According to r2SCAN+rVV10, a two-dimensional structure of ZrHfSSe3 (Cm) (1 monolayer) has an electron affinity of 5.20 eV.

At the HSE06 level, a (110) slab of SnPtMg2 (P4/mmm) (t_film = 6.6 Å) (remark: doubtful) shows a density of states within about 0.2 eV of the Fermi level of 0.230 states/eV per atom.

At the r²SCAN level, a (10-10) slab of PdCoSb2 (P-3m1) (t_film = 10.3 Å) shows a calculated band gap of 0.00 eV.

At the optPBE-vdW level, a neutral vacant Y site (Va_Y) (next to 6 Al, 12 Ni and 2 Y) in AlNi3YB (P6/mmm) (36-atom host supercell) shows a density of states within about 0.4 eV of the Fermi level of 0.526 states/eV per atom.

According to r²SCAN, Y6Se2S3 (P-1) has a density of states within about 0.4 eV of the Fermi level of 0.573 states/eV per atom.

According to HSEsol, Ta at the Zr position (Ta_Zr) in Zr2NaAsTe2 (R-3m) (1 out of 8) has a density of states within about 0.4 eV of the Fermi level of 0.214 states/eV per atom.

At the HSE12 level, a neutral Pt vacancy in LaPt2Al3 (P6/mmm) (36-atom cell) shows a density of states within about 0.4 eV of the Fermi level of 0.390 states/eV per atom.

At the r2SCAN+D3(BJ) level, a two-dimensional structure of Ga2SeS (R3m) (2-layer stack) shows a calculated band gap of 2.17 eV.

According to vdW-DF2, a (100) slab of InSrN (P4/nmm) (t_film = 7.7 Å) has an electron affinity of 2.81 eV.

According to WC, Cu4TeSeS2 (P1) has a density of states within about 0.4 eV of the Fermi level of 0.239 states/eV per atom.

At the r²SCAN level, a neutral H interstitial defect (H_i) in pyrite-type palladium pernitride (Pa-3) (48-atom host supercell) shows a largest shift of a host atom of 0.294 Å.

At the r2SCAN+rVV10 level, Ni at the Pt position (Ni_Pt) in PtLuAs (P63/mmc) (1 out of 12) shows a density of states within about 0.4 eV of the Fermi level of 0.245 states/eV per atom.

At the HSE06 level, B substituting for Zn (site 1 of 2) in HgZn3S4 (Pmn21) (8.33% B) shows a calculated widest gap near the Fermi level of 2.181 eV and a calculated gap between filled and empty levels of 0.000 eV.

At the HSE06 level, a neutral Se-on-Ir antisite defect (Se_Ir) in Ir3La8Te4Se (R-3m) (32-atom supercell, elemental reference states) (remark: doubtful: it includes the strain energy of another functional's geometry) shows a defect formation energy of -3.25 eV.

At the GGA-PBEsol level, a (110) slab of Co8Mo (I4/mmm) (t_film = 15.8 Å) shows a surface energy of 3.01 J/m2.

At the HSE06 level, a (100) slab of NiFeCaAs2 (I-4m2) (t_film = 6.0 Å) (remark: not the ground state; doubtful: it includes the strain energy of another functional's geometry) shows a surface energy of 1.01 J/m2.

At the GGA-PBEsol level, a neutral Ni vacancy (next to 8 Ni and 2 Si) in YNi11Si (C2/m) (26-atom cell, from the pure elements) shows a defect formation energy of 1.37 eV.

At the HSE06 level, AlCu2Ni3 (C2/m) (remark: doubtful) shows a density of states within about 0.4 eV of the Fermi level of 0.260 states/eV per atom.

According to r²SCAN, Sb substituting for P in LaPS (Pnma) (1 in 8) has a lattice constant a of 5.755 Å, a lattice constant b of 5.674 Å, a lattice constant c of 17.50 Å, a mean distance from the doped site to its 2 nearest neighbours of 2.561 Å and a change in volume per atom of 1.885 %.

At the PET-OMat-S (machine-learned potential) level, Ir8Ti (I4/mmm) shows a lowest optical phonon at the zone centre (negative if imaginary) of 92.19 cm⁻¹.

At the HSE06 level, C substituting for Ge (site 3 of 3) in CaGe2O5 (P-1) (1 in 8) shows a lattice constant a of 5.474 Å, a lattice constant b of 5.390 Å, a lattice constant c of 6.752 Å, a mean distance from the doped site to its 4 nearest neighbours of 1.416 Å and a change in volume per atom of -3.191 %.

At the r²SCAN level, a neutral vacant Ga site (Va_Ga) (site 1 of 2) in AlGa2CrO6 (R3) (40-atom host supercell) shows a net spin moment of the cell of 9 μB and a largest spin moment on one atom of 2.562 μB.

According to LDA, Cr substituting for Al in V2AlC MAX phase (P63/mmc) (25% Cr) has a density of states within about 0.4 eV of the Fermi level of 0.588 states/eV per atom.

According to HSE06, a (110) slab of AuPt (P4/nmm) (t_film = 7.9 Å) has a calculated band gap of 0.00 eV. As measured, bulk Au0.5Pt0.5 (alloy) has a band gap of 0 eV (metallic, no gap).